Within r²SCAN, P at the symmetric Σ17 [001] tilt grain boundary with (530) boundary plane in bcc Mo (site of lowest segregation energy, one solute atom per 0.87 nm²) is found to have a distance between the phosphorus solute and its closest molybdenum neighbor of 2.28 angstrom, a Bader partial charge of the P impurity atom of -1.22 e and a phosphorus solute atomic volume from Voronoi analysis of 12.4 Å^3.